DFT results

Within DD-r²SCAN, the O-Hf pair (O_i–Hf_Si) in quartz (silicon dioxide) (P3_221) (lowest-energy configuration for each charge state) (remark: not checked against measurements) is found to have a lowest principal value of the elastic dipole (positive if it expands the crystal) (charge 0) of 2.4 eV, a middle principal value of the elastic dipole (positive if it expands the crystal) (charge 0) of 8.2 eV and a highest principal value of the elastic dipole (positive if it expands the crystal) (charge 0) of 10.7 eV.